Calculated properties

We ran r2SCAN+rVV10 on the reaction Si-CH3 + HF → Si-F + CH4 of one molecule with one Si-CH3 bond in hydrogenated amorphous silicon carbon nitride (SiCN:H) with 39 at.% H (model composition Si36N22C28H54) (at one 1.85 Å bond picked for a low product, with the attacked Si bonded to 2 N and 2 C, and the leaving C to 3 H and 1 Si at angles of 108°, 110° and 114° to the bond, at the transition state) (remark: the glass is a bond-switching model; the highest of 2 saddles) and found that its wavenumber of the imaginary mode with the remaining glass immobilised is 218 cm-1, its Si–C distance for the scissile bond (attacked to departing atom) is 2.14 Å, its Si···F separation of the attacked centre and the guest molecule's F is 2.67 Å, its distance between the attacking molecule's fluorine and the transferring hydrogen is 1.56 Å and its distance between the leaving C and the transferred H is 1.19 Å.
When the reaction Si-O + NH3 → Si-NH2 + H-O of one molecule with one Si-O bond in OSG (SiCOH) with one methyl group per three Si atoms (modeled as Si30C10O55H30) (at one 1.61 Å bond picked as typical, with the attacked Si bonded to 4 O, and the leaving O to 2 Si at an angle of 132° to the bond, at the transition state) is calculated with r2SCAN+rVV10 (remark: the glass is a bond-switching model), the wavenumber of the imaginary mode with the remaining glass immobilised is 388 cm-1, the Si–O distance for the scissile bond (attacked to departing atom) is 1.98 Å, the Si···N separation of the attacked centre and the guest molecule's N is 1.82 Å, the distance between the attacking molecule's nitrogen and the transferring hydrogen is 1.49 Å and the distance between the leaving O and the transferred H is 1.06 Å.
When the reaction Si-N + HF → Si-F + H-N of one molecule with one Si-N bond in amorphous hydrogenated silicon nitride (SiN:H) with 20 atomic percent hydrogen (simulation cell Si44N62H26) (at one 1.76 Å bond picked as typical, with the attacked Si bonded to 4 N, and the leaving N to 1 H and 2 Si at angles of 103° and 121° to the bond, at the transition state) is calculated with r2SCAN+rVV10 (remark: the glass is a bond-switching model; the attacked bond doesn't fully break), the wavenumber of the imaginary mode with the remaining glass immobilised is 120 cm-1, the Si–N distance for the scissile bond (attacked to departing atom) is 1.85 Å, the Si···F separation of the attacked centre and the guest molecule's F is 2.41 Å, the distance between the attacking molecule's fluorine and the transferring hydrogen is 1.26 Å and the distance between the leaving N and the transferred H is 1.13 Å.
We ran r2SCAN+rVV10 on the reaction Si-O + H2O → Si-OH + H-O of one molecule with one Si-O bond in organosilicate glass (SiCOH) with CH2 as a quarter of its bridges (modelled as Si32C16O48H32) (at one 1.63 Å bond picked for a low transition state, with the attacked Si bonded to 4 O, and the leaving O to 2 Si at an angle of 134° to the bond, at the transition state) (remark: the glass is a bond-switching model) and found that its wavenumber of the imaginary mode with the remaining glass immobilised is 876 cm-1, its Si–O distance for the scissile bond (attacked to departing atom) is 1.91 Å, its Si···O separation of the attacked centre and the guest molecule's O is 1.78 Å, its distance between the attacking molecule's oxygen and the transferring hydrogen is 1.16 Å and its distance between the leaving O and the transferred H is 1.24 Å.
When the reaction Si-O + HF → Si-F + H-O of one molecule with one Si-O bond in organosilicate glass (SiCOH) with two methyl groups to three Si (modelled as Si27C18O45H54) (at one 1.63 Å bond picked for a low transition state, with the attacked Si bonded to 3 O and 1 C, and the leaving O to 2 Si at an angle of 134° to the bond, at the transition state) is calculated with r2SCAN+rVV10 (remark: the glass is a bond-switching model; the highest of 2 saddles), the wavenumber of the imaginary mode with the remaining glass immobilised is 327 cm-1, the Si–O distance for the scissile bond (attacked to departing atom) is 1.78 Å, the Si···F separation of the attacked centre and the guest molecule's F is 1.99 Å, the distance between the attacking molecule's fluorine and the transferring hydrogen is 1.32 Å and the distance between the leaving O and the transferred H is 1.08 Å.
When the reaction Si-Si + HF → Si-F + H-Si of one molecule with one Si-Si bond in x = 1.75 composition of a-SiOₓ modeled by Si40O70 (at one 2.38 Å bond picked as typical, with the attacked Si bonded to 3 O and 1 Si, and the leaving Si to 3 O and 1 Si at angles of 109°, 110° and 117° to the bond, at the transition state) is calculated with r2SCAN+rVV10 (remark: the glass is a bond-switching model; other bonds change too), the wavenumber of the imaginary mode with the remaining glass immobilised is 969 cm-1, the Si(attacked)–Si(leaving) distance is 2.72 Å, the Si···F separation of the attacked centre and the guest molecule's F is 1.99 Å, the distance between the attacking molecule's fluorine and the transferring hydrogen is 1.20 Å and the distance between the leaving Si and the transferred H is 1.77 Å.
When the reaction Si-H + HF → Si-F + H2 of one molecule with one Si-H bond in a-Si:H with C_H = 10 at.% (simulation cell: H12Si108) (at one 1.5 Å bond picked as typical, with the attacked Si bonded to H at 1.50, Si at 2.35, Si at 2.36 and Si at 2.36 Å, and the leaving H to 1 Si, at the transition state) is calculated with r2SCAN+rVV10 (remark: a learned potential made the glass), the wavenumber of the imaginary mode with the remaining glass immobilised is 777 cm-1, the Si–H distance for the scissile bond (attacked to departing atom) is 1.73 Å, the Si···F separation of the attacked centre and the guest molecule's F is 2.14 Å, the distance between the attacking molecule's fluorine and the transferring hydrogen is 1.29 Å and the d(H_leaving–H_transferred) is 0.91 Å.
We ran r2SCAN+rVV10 on the reaction Si-C + H2 → Si-H + H-C of one molecule with one Si-C bond in a-SiOCN (11 at.% H, Si40O40N18C10H14 supercell) (at one 1.83 Å bond picked as typical, with the attacked Si bonded to 1 O, 1 N and 2 C, and the leaving C to 4 Si at angles of 105°, 107° and 117° to the bond, at the transition state) (remark: the glass is a bond-switching model; other bonds change too) and found that its wavenumber of the imaginary mode with the remaining glass immobilised is 387 cm-1, its Si–C distance for the scissile bond (attacked to departing atom) is 2.14 Å, its Si–H attack distance (target atom to the attacking atom of the molecule) is 1.57 Å, its r(attacking H···transferred H) is 1.32 Å and its distance between the leaving C and the transferred H is 1.23 Å.
We ran r2SCAN+rVV10 on the reaction Si-O + H2 → Si-H + H-O of one molecule with one Si-O bond in organosilicate glass (SiCOH) with one methyl group to each Si (modelled as Si22C22O33H66) (at one 1.63 Å bond picked as typical, with the attacked Si bonded to 3 O and 1 C, and the leaving O to 2 Si at an angle of 133° to the bond, at the transition state) (remark: the glass is a bond-switching model) and found that its wavenumber of the imaginary mode with the remaining glass immobilised is 892 cm-1, its Si–O distance for the scissile bond (attacked to departing atom) is 1.90 Å, its Si–H attack distance (target atom to the attacking atom of the molecule) is 1.70 Å, its r(attacking H···transferred H) is 1.15 Å and its distance between the leaving O and the transferred H is 1.11 Å.
When the reaction Hf-O + H2O → Hf-OH + H-O of one molecule with one Hf-O bond in non-crystalline HfO2 (at one 2.48 Å bond picked as typical, with the attacked Hf bonded to 7 O, and the leaving O to 3 Hf at angles of 96° and 138° to the bond, at the transition state) is calculated with r2SCAN+rVV10 (remark: a learned potential made the glass; other bonds change too), the wavenumber of the imaginary mode with the remaining glass immobilised is 115 cm-1, the Hf–O distance for the scissile bond (attacked to departing atom) is 3.04 Å, the Hf···O separation of the attacked centre and the guest molecule's O is 2.71 Å, the distance between the attacking molecule's oxygen and the transferring hydrogen is 1.11 Å and the distance between the leaving O and the transferred H is 1.41 Å.
When the reaction Si-O + H2 → Si-H + H-O of one molecule with one Si-O bond in fluorosilicate glass (SiOF) with 7% F (modelled as Si36F8O68) (at one 1.62 Å bond picked as typical, with the attacked Si bonded to 4 O, and the leaving O to 2 Si at an angle of 150° to the bond, at the transition state) is calculated with r2SCAN+rVV10 (remark: the glass is a bond-switching model), the wavenumber of the imaginary mode with the remaining glass immobilised is 792 cm-1, the Si–O distance for the scissile bond (attacked to departing atom) is 1.92 Å, the Si–H attack distance (target atom to the attacking atom of the molecule) is 1.64 Å, the r(attacking H···transferred H) is 1.15 Å and the distance between the leaving O and the transferred H is 1.11 Å.
When the reaction B-O + HF → B-F + H-O of one molecule with one B-O bond in BPSG with an atomic ratio B:P:Si = 3:2:14 (modeled as Si28B6P4O75) (at one 1.35 Å bond picked for a low product, with the attacked B bonded to 3 O, and the leaving O to 1 B and 1 Si at an angle of 134° to the bond, at the transition state) is calculated with r2SCAN+rVV10 (remark: the glass is a bond-switching model; the attacked bond doesn't fully break), the wavenumber of the imaginary mode with the remaining glass immobilised is 885 cm-1, the B–O distance for the scissile bond (attacked to departing atom) is 1.50 Å, the B···F separation of the attacked centre and the guest molecule's F is 1.75 Å, the distance between the attacking molecule's fluorine and the transferring hydrogen is 1.21 Å and the distance between the leaving O and the transferred H is 1.18 Å.